Computed values

Compound  Case  Functional  Remark  Hill bulk modulus [GPa]  Hill shear modulus [GPa]
polar orthorhombic (Pca21) Hf0.5Zr0.5O2 with Fe on 6.25% of the cation sites and compensating vacancies on 1.56% of the O sites  stress-free, one quasi-random Hf15Zr15Fe2O63 cell  r²SCAN  not checked against measurements  187  99
polar orthorhombic (Pca21) Hf0.5Zr0.5O2 with Bi on 18.8% of the cation sites and compensating vacancies on 4.69% of the O sites  unstressed, disorder represented by a single Hf13Zr13Bi6O61 quasirandom cell  r2SCAN+rVV10  not checked against measurements; uncertain, as one strain is very soft  187  73
monoclinic (P21/c) ZrO2 with Ca on 3.12% of the cation sites, compensating vacancies on 1.56% of the O sites and uncompensated vacancies on 1.56% of the O sites  stress-free, one quasi-random Zr31CaO62 cell  r2SCAN+rVV10  not checked against measurements  163  86
Pca2₁ HfO2 with La on 6.25% and Ta on 6.25% of the cation sites  unstressed, disorder represented by a single Hf28La2Ta2O64 quasirandom cell  GGA-PBEsol  not checked against measurements  209  104
ZrO2 (polar orthorhombic, Pca2_1) co-doped with Gd on 6.25% and Ce on 3.12% of cation sites, with charge-compensating vacancies on 1.56% of the O sublattice  unstressed, disorder represented by a single Zr29Gd2CeO63 quasirandom cell  GGA-PBEsol  not checked against measurements  202  91
Pca2₁ ZrO2 with Al on 6.25% and Ta on 6.25% of the cation sites  unstressed, disorder represented by a single Zr28Al2Ta2O64 quasirandom cell  LDA  not checked against measurements  213  103
Sc-doped monoclinic HfO2 (P21/c) with 6.25% of cation sites doped, charge-compensating O vacancies on 1.56% of O sites and uncompensated O vacancies on a further 1.56%  unstressed, disorder represented by a single Hf30Sc2O62 quasirandom cell  r2SCAN+rVV10  not checked against measurements  189  99
Pca2₁ ZrO2 with Ba on 6.25% and W on 6.25% of the cation sites  unstressed, disorder represented by a single Zr28Ba2W2O64 quasirandom cell  GGA-PBEsol  not checked against measurements; uncertain, as one strain is very soft  151  75
HfO2:Sn (Pca2₁, Sn on 25% of cation sites)  unstressed, disorder represented by a single Hf24Sn8O64 quasirandom cell  LDA  not checked against measurements  190  108
polar orthorhombic (Pca21) Hf0.5Zr0.5O2 with Ba on 3.12% of the cation sites and compensating vacancies on 1.56% of the O sites  unstressed, disorder represented by a single Zr16Hf15BaO63 quasirandom cell  r2SCAN+rVV10  not checked against measurements  204  107
polar orthorhombic (Pca21) HfO2 with Pb on 9.38% of the cation sites and compensating vacancies on 4.69% of the O sites  unstressed, disorder represented by a single Hf29Pb3O61 quasirandom cell  r2SCAN+rVV10  not checked against measurements  167  94
polar orthorhombic (Pca21) Hf0.5Zr0.5O2 with Al on 12.5% of the cation sites, Ti on 6.25% of the cation sites and compensating vacancies on 3.12% of the O sites  stress-free, one quasi-random Hf13Zr13Al4Ti2O62 cell  GGA-PBEsol  not checked against measurements; a more distorted form of the stress-free polar phase is lower; uncertain, as one strain is very soft  150  69
polar orthorhombic (Pca21) Hf0.5Zr0.5O2 with La on 3.12% of the cation sites and F on 1.56% of the anion sites  unstressed, disorder represented by a single Zr16Hf15LaO63F quasirandom cell  r2SCAN+rVV10  not checked against measurements  213  110
polar orthorhombic (Pca21) Hf0.5Zr0.5O2 with Eu on 6.25% of the cation sites and compensating vacancies on 1.56% of the O sites  unstressed, disorder represented by a single Hf15Zr15Eu2O63 quasirandom cell  HSE  not checked against measurements  204  103
Hf0.5Zr0.5O2:Te (Pca2₁, Te on 3.12% of cation sites)  unstressed, disorder represented by a single Zr16Hf15TeO64 quasirandom cell  r2SCAN+rVV10  not checked against measurements  216  113
polar orthorhombic (Pca21) HfO2 with In on 18.8% of the cation sites and compensating vacancies on 4.69% of the O sites  unstressed, disorder represented by a single Hf26In6O61 quasirandom cell  GGA-PBEsol  not checked against measurements  195  81
Pca2₁ Hf0.5Zr0.5O2 with Ga on 6.25% and Ta on 6.25% of the cation sites  unstressed, disorder represented by a single Hf14Zr14Ga2Ta2O64 quasirandom cell  GGA-PBEsol  not checked against measurements  198  100
Hf0.5Zr0.5O2 (polar orthorhombic, Pca2_1) co-doped with Gd on 12.5% and Ce on 6.25% of cation sites, with charge-compensating vacancies on 3.12% of the O sublattice  unstressed, disorder represented by a single Hf13Zr13Gd4Ce2O62 quasirandom cell  r2SCAN+rVV10  not checked against measurements; the polar phase is strongly distorted; a more distorted form of the stress-free polar phase is lower  212  82
Pca2₁ ZrO2 with La on 6.25% and Nb on 6.25% of the cation sites  unstressed, disorder represented by a single Zr28La2Nb2O64 quasirandom cell  GGA-PBEsol  not checked against measurements  194  95
polar orthorhombic (Pca21) ZrO2 with Ba on 3.12% of the cation sites and compensating vacancies on 1.56% of the O sites  unstressed, disorder represented by a single Zr31BaO63 quasirandom cell  GGA-PBEsol  not checked against measurements  192  96
ZrO2:Ti (Pca2₁, Ti on 12.5% of cation sites)  unstressed, disorder represented by a single Zr28Ti4O64 quasirandom cell  r²SCAN  not checked against measurements; uncertain, as one strain is very soft  140  89
tetragonal (P42/nmc) Hf0.5Zr0.5O2 with La on 18.8% of the cation sites and compensating vacancies on 4.69% of the O sites  stress-free, one quasi-random Hf13Zr13La6O61 cell  r2SCAN+rVV10  not checked against measurements; the tetragonal cell is distorted, and is tetragonal only on average; nearer to cubic than to tetragonal  194  75
polar orthorhombic (Pca21) HfO2 with Ni on 3.12% of the cation sites and compensating vacancies on 1.56% of the O sites  unstressed, disorder represented by a single Hf31NiO63 quasirandom cell  r2SCAN+rVV10  not checked against measurements  220  113
Pca2₁ ZrO2 with Gd on 12.5% and Nb on 12.5% of the cation sites  unstressed, disorder represented by a single Zr24Gd4Nb4O64 quasirandom cell  GGA-PBEsol  not checked against measurements; uncertain, as one strain is very soft  181  92